According to DFT (PBE), orthorhombic lanthanum orthoferrite (Pnma) has a net magnetization of 0.00 Bohr magnetons per atom. Experiment gives it a saturation moment per atom of 0.0088 μB (orthorhombic perovskite, single crystal, in a saturating field, weak ferromagnetic moment of canted antiferromagnet, bulk). At the r2SCAN+rVV10 level, CaF4Pd (I4/mcm) (non-spin-polarized) shows an E_f of -2.85 eV/atom.